Task: estimate the PBEsol result for CdTe: CdTe with 1 As and 3 Se added, and 3 Te removed, in charge state +1, structure f78047.
Answer: relative energy (starting structure = 0) 0.59 eV

Q: What does r2SCAN+rVV10 give for YSnI [R-3m]?
A: The mass density is 5.68 g/cm^3, the crystal binding energy relative to isolated atoms is 4.12 eV per atom and the total DOS at the Fermi energy is 0.303 per eV per atom.

Task: estimate the r²SCAN result for AuCu3-type TmIn3 (remark: 4f moments left out).
Answer: magnetic moment 0.00 μB per atom

Q: What does PBE give for NbS3 [P-1] (no spin)?
A: The formation enthalpy is -0.80 eV per atom.